Within r²SCAN ΔSCF, a Ga atom (neighbours O at 1.79, 1.89, 1.94, 2.06 and 2.11 Å; nearest metal Ga at 2.97 Å; 2.51 Å from the defect) at interstitial H (charge +1; as a hydroxyl; nearest metals Ga at 2.5 Å, Ga at 2.6 Å, Ga at 2.7 Å, In at 2.8 Å and Zn at 2.8 Å) in non-crystalline InGaZnO4 formed by cooling at 270 kelvin per picosecond (remark: not checked against measurements; a learned potential made the glass; without the cell's charged background, about 0.2 eV higher per unit of positive charge) is found to have a ΔEB(Ga 2p) with respect to the pristine-film Ga average of 0.32 eV.

diffusion of the pair of substitutional O and a vacancy on N sites in bulk rock-salt TiN was studied in GGA-PBEsol (remark: not checked against measurements), where its migration energy barrier equals 3.36 eV.

Within LC-ωPBE-D3(BJ)/SMD//B3LYP-D4, F⁻-induced Si–N bond scission in Si(OH)3-NH2 (a cluster representing silicon nitride) in water (associative pathway, 4 additional explicit waters, etchant concentration 1 mol/L) (remark: this method missed its lab check) is found to have a relative free energy ΔG of the adduct INT3 at 25 °C with the separated reactants as reference of 6.6 kJ mol⁻¹, a fourth transition-state free energy with respect to infinitely separated reactants (silicon–nitrogen bond cleavage, 25 °C) of 18.2 kJ mol⁻¹ and a Gibbs free energy of the product complex relative to the separated reactants at 25 °C of -23.4 kJ mol⁻¹.

Si2Cl6 adsorbed on OH-terminated amorphous SiO2 (4.1 OH nm⁻²) (0.69 intact molecules per nm²) was studied in r²SCAN+rVV10 (remark: one small patch, and a learned potential made the glass; the surface is metastable, as it has a lower form; some Bader basins are ill defined), where its Bader net charge on the adsorbed molecule or its fragments equals 0.04 e.

The recoil ejection of Mg from the surface of pristine (100) facet of MgO (Mg knocked outward at 0° to the surface normal, starting 0.04 Å below the highest atom, 5 Mg-O bonds to the substrate, 1.41 nm² supercell at 0 K) was studied in HSE06 on r²SCAN geometries (remark: not checked against measurements), where its single-point removal energy of neutral Mg with no geometry optimization equals 11.43 eV.

Within HSE06, w-GaN:Er with Er at 50% of cation sites (zero pressure, one Ga24Er24N48 SQS, single-domain state) (remark: the same calculation in r2SCAN+rVV10 missed its lab check; uncertain, as one strain is very soft) is found to have a d33 of 33.0 pm/V, a d31 of -13.5 pm/V and a d15 of -2.8 pm/V.

Within r²SCAN-D4//ωB97X-D3(BJ), the gas-phase dissociative electron attachment e⁻ + SiH3(hmds) → SiH2(hmds) + H⁻ (hmds: bis(trimethylsilyl)amido) (remark: not checked against measurements) is found to have a thermochemical threshold Eth(0 K) of 2.98 eV.

Within PBEsol ΔSCF on r²SCAN+rVV10 geometries, a Si atom (in ClH2Si; bonded to 2 H and Cl, and to N of the surface) of reacted SiH2Cl2 (split into ClH2Si (on Ga and N) and Cl (on Ga)) on clean GaN(10-10) slab (surface coverage 1.01 nm⁻²) (remark: its lab check passed, but had no case like this; other products may be lower) is found to have a Si 2p3/2 binding energy (referenced to the vacuum level of the adsorbate-free surface, calibrated to one measured line) of 106.71 eV.

Within HSE06, Al on Si's site next to a vacancy of N in β-Si3N4 (space group P63/m) (in its lowest form at each charge) (remark: not checked against measurements) is found to have a lowest eigenvalue of the elastic dipole tensor in charge state +2, with the Fermi level at the VBM (positive for lattice expansion) of 8.2 eV, a P2 (principal elastic dipole components ordered P1 ≤ P2 ≤ P3, positive = expansive), q = +2, EF = E_VBM of 16.0 eV and a largest principal value of the elastic dipole tensor in charge state +2 with the Fermi level at the VBM (positive for lattice expansion) of 21.4 eV.

Within r²SCAN with a full core hole, the O atom (of those within 4 Å) whose 1s level changes most at an O vacancy (charge +2) in amorphous indium gallium zinc oxide with an atomic ratio of In:Ga:Zn = 10:1:1 (remark: such values missed their lab check; a learned potential made the glass; some sites aren't minima in HSE06; some sites include a lasting rearrangement of the glass) is found to have a shift in the centre of gravity of the O K-edge absorption with respect to the same atom in the absence of the defect, mean across 16 sites of -0.16 eV, a defect-induced shift of the O K-edge XAS centroid for the same atom (lowest of 16 sites) of -0.87 eV, an O K-edge absorption centroid shift relative to the same atom without the defect, maximum over 16 sites of 0.45 eV, an O K-edge NEXAFS centroid shift scatter (1σ, N = 16 sites) of 0.33 eV, a site-averaged oxygen K-edge X-ray absorption centroid shift (3 sites bonded to 3 indium and 1 zinc atoms, each referenced to the same atom without the defect) of -0.54 eV and a shift of the centroid of the O K-edge absorption (relative to the same atom without the defect, mean over the 6 sites where it's bonded to 4 In) of 0.00 eV.

the splitting of SiF3-OSi(OH)3 (model cluster for SiO2) at its Si–O bond by the HF2⁻ anion together with the NH4⁺ cation in aqueous medium (microsolvated by 3 additional H2O, c(preassociated etchant) = 1 mol/L, associative path) was studied in PBE0-D3(BJ)/SMD//B3LYP-D4 (remark: this method missed its lab check; the change with temperature is unreliable), where its log10 k (Eyring, per bond, k in s⁻¹, 80 °C, 1 M preassociated etchant) equals 8.7.

a Ga2S3 monolayer (α-In2Se3 prototype) (at -1% biaxial strain, uniform polarization reversal at fixed lattice, at the transition state) was studied in r²SCAN+rVV10 (remark: not checked against measurements), where its shortest Ga-S bond distance (Ga coordination number 6) equals 2.21 angstrom, its max d(Ga-S) for CN(Ga) = 6 equals 3.42 angstrom, its shortest Ga-S bond distance (Ga coordination number 5) equals 2.21 angstrom and its max d(Ga-S) for CN(Ga) = 5 equals 3.19 angstrom.

Within B2GP-PLYP-D3(BJ)//ωB97X-D3(BJ), the gas-phase dissociation GaMe3(NH3) → GaMe3 + NH3 (remark: not checked against measurements) is found to have a ΔE_diss(0 K) of 0.68 eV.

Within HSE06 on r²SCAN+rVV10 geometries, P42/nmc tetragonal ZrO2, Ba on 3.12% of cation sites, compensating O vacancies on 1.56% of O sites (lattice-matched to the polar phase's (001) plane under +1% biaxial strain, own minimum-energy orientation, cation disorder from a single Zr31BaO63 SQS) (remark: the same calculation in r2SCAN+rVV10 missed its lab check; the tetragonal cell is distorted, and is tetragonal only on average) is found to have a relative energy (polar Pca2_1 film = 0) of 25.7 meV per formula unit.

Within r²SCAN+rVV10, a surface Hf atom (bonded to 7 O; 1.9 Å below the surface's top heavy atom; one of 3 alike) of hydroxylated (-111) surface of monoclinic HfO2 with 2.3 terminal and 2.3 bridging OH groups per nm² is found to have a shortest Hf-O bond distance of 2.03 angstrom and a Hf-O bond length (max) of 2.33 angstrom.

Within r²SCAN+rVV10//rev-vdW-DF2, SiF4(ads) → SiF3(ads) + F(ads) on tetragonal MoSi2(112) (Si termination, Si precoverage 7.3 nm⁻²) (1.24 nm² of surface per periodic cell) (remark: not checked against measurements; the surface itself rearranges; the layer rearranges into a lower form than its reference; the search may have missed a lower arrangement of the layer) is found to have a surface reaction energy ΔE, each adsorbate in its own cell of -0.90 eV.

Within HSE06, the C_B–H_ad complex in free-standing monolayer h-BN (remark: such sites, shapes and spins missed their lab check) is found to have a net spin polarization N_↑ − N_↓ in the +2 charge state of 0.0 μB, a dNN(C–N), q = +2 of 1.33 angstrom, a Bader charge on C (q = +2) of 1.50 e, a dNN(H–N), q = +2 of 1.03 angstrom, a Bader charge on H (q = +2) of 0.46 e and a net spin polarization N_↑ − N_↓ in the +1 charge state of 1 μB.

Within harmonic transition-state theory on r²SCAN+rVV10//rev-vdW-DF2, the reaction Cu(cyclo[CCH2CH2CHCHCH2CH2CH])(hfac)* → Cu(hfac)* + cyclo[CCH2CH2CHCHCH2CH2CH]* on Al-terminated θ-CuAl2(001) (hfac: hexafluoroacetylacetonate) (remark: the same calculation in rev-vdW-DF2 missed its lab check on barriers; the surface itself rearranges; the saddle has no imaginary mode on a rigid slab) is found to have a lg(k_fwd/s⁻¹) at 200 °C of -0.1, a lg(k_fwd/s⁻¹) at 300 °C of 2.1 and a lg(k_fwd/s⁻¹) at 400 °C of 3.7.

a regular Si-N bond near the interface of Si2N2O on Si(001) (2.2 Å into the amorphous Si2N2O from interface 1, total charge 0, reaction: Si-N + HF → Si-F + H-N) was studied in HISS (remark: one path at one site in one model; the bonds that change differ from those named; may include a change elsewhere in the stack; not checked against measurements), where its energy of the initial state with respect to the neutral site plus free HF equals 0.98 eV and its relative energy of the final state (zero: separated neutral site and HF gas molecule) equals -1.04 eV.

Chlorine substituting for oxygen in monoclinic gallium(III) oxide (at the 4i position with 3 Ga nearest neighbours, average bond length 1.91 Å, under the growth conditions giving the lowest formation energy, Δμ(Cl) = -1.74 eV, Δμ(O) = -3.37 eV vs. the elemental references) was studied in r²SCAN with HSE06 band edges (remark: not converged with the cell's size; not checked against measurements), where its defect formation energy at the valence band maximum (q = +1) equals -1.98 eV and its formation energy for EF in the middle of the band gap equals 0.12 eV.

the gas-phase dissociative ionization e⁻ + SbH2(SMe) → SbH(SMe) + H⁺ + 2 e⁻ was studied in PBE0-D3(BJ)//ωB97X-D3(BJ) (remark: not checked against measurements), where its thermochemical threshold Eth(0 K) equals 16.19 eV.

A Zn atom (bonded to 4 O; 3.78 Å from the defect) at interstitial H (charge +1; as a hydroxyl; nearest metals Zn at 2.4 Å, Zn at 2.5 Å, In at 2.5 Å, Zn at 2.5 Å and Ga at 2.6 Å) in amorphous In-Ga-Zn oxide (In:Ga:Zn = 5:1:6) was studied in LAK on r²SCAN geometries (remark: such values missed their lab check; a learned potential made the glass), where its C_Q(⁶⁷Zn) equals -16.9 MHz.

Within scalar-relativistic r²SCAN, an isolated pair of neutral Ne and Na atoms (lowest electronic state found) is found to have an E_HOMO at R = 1.4 Å of -2.81 eV, an E_HOMO at R = 1.5 Å of -2.80 eV, an E_HOMO at R = 1.6 Å of -2.80 eV, an E_HOMO at R = 1.8 Å of -2.82 eV, an E_HOMO at R = 2 Å of -2.85 eV and an E_HOMO at R = 2.2 Å of -2.88 eV.

Within LC-ωPBE-D3(BJ)/SMD//B3LYP-D4, the acidic hydrolysis of Si(OSiH3)3-NHSiH3 (a SiON cluster model) at the Si-N bond by H3O⁺ in aqueous solution (with 3 extra explicit water molecules and 1 M etchant, via an associative route other than the lowest route identified) (remark: this method missed its lab check; ωB97M-V's Si-N barriers are far below those from measured etch rates) is found to have an overall free-energy barrier ΔG‡ (25 °C, largest climb from the reactants or any earlier minimum) of 54.5 kJ mol⁻¹.

a 4-layer stack of InSe in AbbA BccB AbbA BccB stacking (sites labeled bottom to top, uppercase for anions, carriers induced equally by top and bottom gates, Fermi-Dirac occupations at 300 K, frozen geometry, potential in the vacuum above minus that below, each extrapolated to midway between the highest and lowest atoms) was studied in rev-vdW-DF2 (remark: the same calculation in r2SCAN+rVV10 missed its lab check), where its Δφ (3×10¹³ holes/cm²) equals -6.9 mV, its Δφ (1×10¹³ holes/cm²) equals -7.6 mV, its Δφ (0.3×10¹³ holes/cm²) equals -8.2 mV, its Δφ at zero carrier concentration equals -8.5 mV, its potential jump when doped with 0.3×10¹³ e⁻/cm² equals -8.3 mV and its potential jump when doped with 1×10¹³ e⁻/cm² equals -8.0 mV.

SiI3CH3 adsorbed on Si-terminated C49-TiSi2(021) (axes a < c < b) was studied in rev-vdW-DF2, where its change in zero-point energy upon adsorption equals 0 eV, its net adsorbate charge (Bader partitioning of the electron density) equals -0.06 e, its work-function difference between the surface with and without the adsorbate, one adsorbate per 1.36 nm² equals -0.35 eV and its highest harmonic wavenumber of the adsorbate equals 3030 cm⁻¹.

the reaction CH3CO* → CH2CO* + H* on Ru(0001) was studied in rev-vdW-DF2 (remark: not checked against measurements), where its surface reaction energy ΔE, each adsorbate in its own cell equals -0.22 eV.

SiMe3Cl adsorbed on hydroxylated anatase TiO2(001), with 4.7 terminal OH per nm² (coverage 0.78 per nm², intact) was studied in r²SCAN+rVV10 (remark: the real surface's reconstruction is left out), where its shortest H···Cl hydrogen-bond distance (surface O-H donor) equals 2.26 angstrom and its largest change in d(Si–Cl) from the free to the adsorbed molecule equals 0.032 angstrom.

The Cu monovacancy at the (111) extrinsic SF in copper (space group No. 225) was studied in r²SCAN, where its defect relaxation volume away from the fault, in the bulk-like region equals -3.8 Å³.

Within r²SCAN with a full core hole, an O atom (neighbours Ga at 1.85 Å (which has 4 O), Ga at 1.85 Å (4 O), Zn at 1.89 Å (3 O); 2.84 Å from the defect) at an O vacancy (charge 0; the missing O was bonded to 2 Ga and 1 Zn; nearest metals Ga at 1.5 Å, Ga at 1.8 Å, Zn at 2.7 Å, Ga at 3.4 Å and Zn at 3.5 Å) in amorphous indium gallium zinc oxide with an atomic ratio of In:Ga:Zn = 1:3:2 (1 eV broadening, energies calibrated against the measured ZnO peak) (remark: such values missed their lab check; a learned potential made the glass) is found to have a leading-edge position of the O K-edge XAS at σ_abs = 0.25 Mb of 532.98 eV, a spectral centroid Ec of the oxygen K-edge absorption in the range 528 to 548 eV of 538.73 eV, a location of the 1st of 2 maxima in the O K-edge absorption cross-section of 535.5 eV and an energy position of oxygen K-edge XANES peak 2 of 2 of 547.1 eV.

the product complex of the gas-phase reaction Hf(CH3O)(MeCp)2(CH3) + Si(NH2)4 → Hf(NHSi(NH2)3)(CH3O)(MeCp)(CH3) + MeCpH (singlet; second reactant: a molecular model of an amino group; surface modeled: silicon nitride; MeCpH: 1-methylcyclopentadiene) was studied in ωB97M-V//ωB97X-D3(BJ) (remark: not checked against measurements), where its relative enthalpy at 298 K (vs. separated reactants) equals 6.6 kJ mol⁻¹.

Within r²SCAN + a Boltzmann size-effect model, titanium silicon carbide (space group No. 194) ((10-11) surface orientation, in-plane transport direction orthogonal to [-12-10], no grain boundaries, purely diffuse surface scattering) (remark: not checked against measurements; its bulk resistivity comes from a calculation that missed its lab check) is found to have a resistivity at 295 K for a film thickness of 5 nm of 35.1 μΩ·cm, a resistivity at 295 K for a film thickness of 10 nm of 29.5 μΩ·cm and a resistivity at 295 K for a film thickness of 20 nm of 26.5 μΩ·cm.